DFT results

DFT (r2SCAN) predicts that YbCuPb (P6₃/mmc) has a ħω_p (intraband, unscreened) of 3.98 eV, a minimum principal-axis bare plasma energy ħω_p,min of 3.17 eV, an energy of the lowest-lying plasmon of 8.53 eV, a localised surface plasmon Q factor (−ε1/ε2) for 633 nm light of 0.08, a percentage of solar radiation absorbed by an opaque slab of 43 % and a light transmittance τv of a 10 nm layer of 26 %. DFT (r2SCAN) predicts that YRuZn2 (Pnma) has a ħω_p (intraband, unscreened) of 2.90 eV, a minimum principal-axis bare plasma energy ħω_p,min of 2.18 eV, an energy of the lowest-lying plasmon of 14.15 eV, a localised surface plasmon Q factor (−ε1/ε2) for 633 nm light of 0.08, a percentage of solar radiation absorbed by an opaque slab of 41 % and a light transmittance τv of a 10 nm layer of 26 %. DFT (r2SCAN) predicts that YIrGa₆ (P4/mmm) has a ħω_p (intraband, unscreened) of 5.32 eV, a minimum principal-axis bare plasma energy ħω_p,min of 4.95 eV, an energy of the lowest-lying plasmon of 14.68 eV, a localised surface plasmon Q factor (−ε1/ε2) for 633 nm light of 0.04, a percentage of solar radiation absorbed by an opaque slab of 37 % and a light transmittance τv of a 10 nm layer of 19 %. DFT (r2SCAN) predicts that RhPt₂ (Cmcm) has a ħω_p (intraband, unscreened) of 7.52 eV, a minimum principal-axis bare plasma energy ħω_p,min of 7.09 eV, a localised surface plasmon Q factor (−ε1/ε2) for 633 nm light of 0.90, a percentage of solar radiation absorbed by an opaque slab of 21 %, a light transmittance τv of a 10 nm layer of 14 % and a spectral width of the hyperbolic regime of 0.00 eV. DFT (r2SCAN) gives YPtGa₆ (P4/mmm) a ħω_p (intraband, unscreened) of 5.12 eV, a minimum principal-axis bare plasma energy ħω_p,min of 4.18 eV, an energy of the lowest-lying plasmon of 14.49 eV, a localised surface plasmon Q factor (−ε1/ε2) for 633 nm light of 0.12, a percentage of solar radiation absorbed by an opaque slab of 35 % and a light transmittance τv of a 10 nm layer of 17 %. DFT (r2SCAN) predicts that NiIr₅ (Cmmm) has a ħω_p (intraband, unscreened) of 6.35 eV, a minimum principal-axis bare plasma energy ħω_p,min of 5.54 eV, a localised surface plasmon Q factor (−ε1/ε2) for 633 nm light of 0.66, a percentage of solar radiation absorbed by an opaque slab of 22 %, a light transmittance τv of a 10 nm layer of 10 % and a spectral width of the hyperbolic regime of 0.00 eV. DFT (r2SCAN) predicts that WIr₂Zn (P4/mmm) has a ħω_p (intraband, unscreened) of 6.97 eV, a minimum principal-axis bare plasma energy ħω_p,min of 6.55 eV, a percentage of solar radiation absorbed by an opaque slab of 37 %, a light transmittance τv of a 10 nm layer of 14 %, a spectral width of the hyperbolic regime of 0.00 eV and an average interband dielectric loss factor ε″ over the 800–2500 nm band of 23. DFT (r2SCAN) predicts that Sc6GeAs3S2 (C2/m) has a ħω_p (intraband, unscreened) of 3.33 eV, a minimum principal-axis bare plasma energy ħω_p,min of 3.24 eV, an energy of the lowest-lying plasmon of 17.94 eV, a percentage of solar radiation absorbed by an opaque slab of 60 %, a light transmittance τv of a 10 nm layer of 36 % and a spectral width of the hyperbolic regime of 0.00 eV. DFT (r2SCAN) predicts that Hf₂Ru₅B₂As (P4/mbm) has a ħω_p (intraband, unscreened) of 2.92 eV, a minimum principal-axis bare plasma energy ħω_p,min of 1.70 eV, an energy of the lowest-lying plasmon of 23.57 eV, a percentage of solar radiation absorbed by an opaque slab of 51 %, a light transmittance τv of a 10 nm layer of 19 % and a spectral width of the hyperbolic regime of 0.00 eV. DFT (r2SCAN) predicts that CaPdGa (P6̄2m) has a ħω_p (intraband, unscreened) of 4.73 eV, a minimum principal-axis bare plasma energy ħω_p,min of 4.45 eV, an energy of the lowest-lying plasmon of 12.68 eV, a localised surface plasmon Q factor (−ε1/ε2) for 633 nm light of 0.82, a percentage of solar radiation absorbed by an opaque slab of 34 % and a light transmittance τv of a 10 nm layer of 41 %. DFT (r2SCAN) gives La₅Cu₄GaAl₁₅ (I4mm) a ħω_p (intraband, unscreened) of 3.16 eV, a minimum principal-axis bare plasma energy ħω_p,min of 1.84 eV, an energy of the lowest-lying plasmon of 13.56 eV, a localised surface plasmon Q factor (−ε1/ε2) for 633 nm light of 0.12, a percentage of solar radiation absorbed by an opaque slab of 38 % and a light transmittance τv of a 10 nm layer of 19 %. DFT (r2SCAN) gives Mn₃Pd₄Sn (I4/mmm) a ħω_p (intraband, unscreened) of 3.52 eV, a minimum principal-axis bare plasma energy ħω_p,min of 3.12 eV, a localised surface plasmon Q factor (−ε1/ε2) for 633 nm light of 0.06, a percentage of solar radiation absorbed by an opaque slab of 41 %, a light transmittance τv of a 10 nm layer of 21 % and a spectral width of the hyperbolic regime of 0.00 eV. DFT (r2SCAN) predicts that Ti₃Al (trititanium aluminide) (Pm3̄n) has a ħω_p (intraband, unscreened) of 2.40 eV, an energy of the lowest-lying plasmon of 16.40 eV, a localised surface plasmon Q factor (−ε1/ε2) for 633 nm light of 0.38, a percentage of solar radiation absorbed by an opaque slab of 37 %, a light transmittance τv of a 10 nm layer of 24 % and an average interband dielectric loss factor ε″ over the 800–2500 nm band of 49. DFT (r2SCAN) gives La₂YNi₂ (P4/mbm) a ħω_p (intraband, unscreened) of 2.81 eV, a minimum principal-axis bare plasma energy ħω_p,min of 2.56 eV, an energy of the lowest-lying plasmon of 11.09 eV, a localised surface plasmon Q factor (−ε1/ε2) for 633 nm light of 0.34, a percentage of solar radiation absorbed by an opaque slab of 36 % and a light transmittance τv of a 10 nm layer of 21 %. DFT (r2SCAN) gives Y₁₀RuAl₃ (P6₃/mmc) a ħω_p (intraband, unscreened) of 1.54 eV, a minimum principal-axis bare plasma energy ħω_p,min of 1.30 eV, an energy of the lowest-lying plasmon of 12.70 eV, a percentage of solar radiation absorbed by an opaque slab of 43 %, a light transmittance τv of a 10 nm layer of 22 % and a spectral width of the hyperbolic regime of 0.00 eV. DFT (r2SCAN) predicts that Nb3Zn (Pm-3m) has a ħω_p (intraband, unscreened) of 6.31 eV, an energy of the lowest-lying plasmon of 19.42 eV, a percentage of solar radiation absorbed by an opaque slab of 37 %, a light transmittance τv of a 10 nm layer of 15 % and an average interband dielectric loss factor ε″ over the 800–2500 nm band of 30. DFT (r2SCAN) gives Rh3Sb (P63/mmc) a ħω_p (intraband, unscreened) of 3.96 eV, a minimum principal-axis bare plasma energy ħω_p,min of 3.47 eV, an energy of the lowest-lying plasmon of 18.81 eV, a localised surface plasmon Q factor (−ε1/ε2) for 633 nm light of 0.04, a percentage of solar radiation absorbed by an opaque slab of 36 % and a light transmittance τv of a 10 nm layer of 13 %. DFT (r2SCAN) predicts that TiCuZn₂ (F4̄3m) has a ħω_p (intraband, unscreened) of 4.67 eV, an energy of the lowest-lying plasmon of 14.47 eV, a percentage of solar radiation absorbed by an opaque slab of 50 %, a light transmittance τv of a 10 nm layer of 35 % and an average interband dielectric loss factor ε″ over the 800–2500 nm band of 18. DFT (r2SCAN) predicts that URh₅Zn₂ (I4/mmm) has a ħω_p (intraband, unscreened) of 2.38 eV, a minimum principal-axis bare plasma energy ħω_p,min of 1.68 eV, an energy of the lowest-lying plasmon of 13.08 eV, a percentage of solar radiation absorbed by an opaque slab of 39 %, a light transmittance τv of a 10 nm layer of 12 % and a spectral width of the hyperbolic regime of 0.00 eV. DFT (r2SCAN) gives TiSnSb (Fddd) a ħω_p (intraband, unscreened) of 3.27 eV, a minimum principal-axis bare plasma energy ħω_p,min of 2.78 eV, an energy of the lowest-lying plasmon of 16.42 eV, a percentage of solar radiation absorbed by an opaque slab of 43 %, a light transmittance τv of a 10 nm layer of 19 % and a spectral width of the hyperbolic regime of 0.00 eV. DFT (r2SCAN) predicts that Ba2IrPt3Sn4 (P-4m2) has a ħω_p (intraband, unscreened) of 4.08 eV, a minimum principal-axis bare plasma energy ħω_p,min of 2.48 eV, an energy of the lowest-lying plasmon of 11.86 eV, a localised surface plasmon Q factor (−ε1/ε2) for 633 nm light of 0.60, a percentage of solar radiation absorbed by an opaque slab of 40 % and a light transmittance τv of a 10 nm layer of 37 %. DFT (r2SCAN) predicts that TaFe₂Ru (P4mm) has a ħω_p (intraband, unscreened) of 2.68 eV, a minimum principal-axis bare plasma energy ħω_p,min of 2.59 eV, an energy of the lowest-lying plasmon of 15.80 eV, a percentage of solar radiation absorbed by an opaque slab of 40 %, a light transmittance τv of a 10 nm layer of 14 % and a spectral width of the hyperbolic regime of 0.00 eV. DFT (r2SCAN) predicts that Sc6C2NS3 (C2/m) has a ħω_p (intraband, unscreened) of 3.48 eV, a minimum principal-axis bare plasma energy ħω_p,min of 3.16 eV, an energy of the lowest-lying plasmon of 1.16 eV, a width of the transparency window above the plasmon of 0.59 eV, a percentage of solar radiation absorbed by an opaque slab of 65 % and a light transmittance τv of a 10 nm layer of 46 %. DFT (r2SCAN) gives Ca₂Rh₆B (Fm3̄m) a ħω_p (intraband, unscreened) of 5.08 eV, an energy of the lowest-lying plasmon of 10.78 eV, a localised surface plasmon Q factor (−ε1/ε2) for 633 nm light of 0.93, a percentage of solar radiation absorbed by an opaque slab of 29 %, a light transmittance τv of a 10 nm layer of 26 % and an average interband dielectric loss factor ε″ over the 800–2500 nm band of 55. DFT (r2SCAN) predicts that Y₅Sn₃Ge (P6₃/mcm) has a ħω_p (intraband, unscreened) of 1.65 eV, a minimum principal-axis bare plasma energy ħω_p,min of 1.49 eV, an energy of the lowest-lying plasmon of 13.90 eV, a percentage of solar radiation absorbed by an opaque slab of 50 %, a light transmittance τv of a 10 nm layer of 26 % and a spectral width of the hyperbolic regime of 0.00 eV. DFT (r2SCAN) gives YGaGe (P3m1) a ħω_p (intraband, unscreened) of 2.38 eV, a minimum principal-axis bare plasma energy ħω_p,min of 2.14 eV, an energy of the lowest-lying plasmon of 14.90 eV, a percentage of solar radiation absorbed by an opaque slab of 47 %, a light transmittance τv of a 10 nm layer of 25 % and a spectral width of the hyperbolic regime of 0.00 eV. DFT (r2SCAN) predicts that YGe₂ (Cmcm) has a ħω_p (intraband, unscreened) of 5.35 eV, a minimum principal-axis bare plasma energy ħω_p,min of 2.84 eV, an energy of the lowest-lying plasmon of 15.62 eV, a localised surface plasmon Q factor (−ε1/ε2) for 633 nm light of 0.27, a percentage of solar radiation absorbed by an opaque slab of 41 % and a light transmittance τv of a 10 nm layer of 34 %. DFT (r2SCAN) predicts that HfCuAl₂ (Cmcm) has a ħω_p (intraband, unscreened) of 3.53 eV, a minimum principal-axis bare plasma energy ħω_p,min of 3.27 eV, an energy of the lowest-lying plasmon of 16.37 eV, a percentage of solar radiation absorbed by an opaque slab of 45 %, a light transmittance τv of a 10 nm layer of 27 % and a spectral width of the hyperbolic regime of 0.00 eV. DFT (r2SCAN) predicts that SrPd₂Ga₂ (P4/nmm) has a ħω_p (intraband, unscreened) of 5.00 eV, a minimum principal-axis bare plasma energy ħω_p,min of 3.56 eV, an energy of the lowest-lying plasmon of 11.64 eV, a localised surface plasmon Q factor (−ε1/ε2) for 633 nm light of 1.4, a percentage of solar radiation absorbed by an opaque slab of 27 % and a light transmittance τv of a 10 nm layer of 41 %. DFT (r2SCAN) predicts that ordered YPd₂Ga₁.₅Al₀.₅ (P4̄m2) has a ħω_p (intraband, unscreened) of 4.68 eV, a minimum principal-axis bare plasma energy ħω_p,min of 3.36 eV, an energy of the lowest-lying plasmon of 13.61 eV, a localised surface plasmon Q factor (−ε1/ε2) for 633 nm light of 0.99, a percentage of solar radiation absorbed by an opaque slab of 34 % and a light transmittance τv of a 10 nm layer of 44 %. DFT (r2SCAN) gives Y₆Ag₅Zn (Cmmm) a ħω_p (intraband, unscreened) of 3.93 eV, a minimum principal-axis bare plasma energy ħω_p,min of 3.86 eV, an energy of the lowest-lying plasmon of 11.57 eV, a localised surface plasmon Q factor (−ε1/ε2) for 633 nm light of 0.40, a percentage of solar radiation absorbed by an opaque slab of 40 % and a light transmittance τv of a 10 nm layer of 48 %. DFT (r2SCAN) gives Ho3Ni6Ga2 (Im-3m) a ħω_p (intraband, unscreened) of 2.23 eV, an energy of the lowest-lying plasmon of 14.64 eV, a localised surface plasmon Q factor (−ε1/ε2) for 633 nm light of 0.53, a percentage of solar radiation absorbed by an opaque slab of 38 %, a light transmittance τv of a 10 nm layer of 21 % and an average interband dielectric loss factor ε″ over the 800–2500 nm band of 46.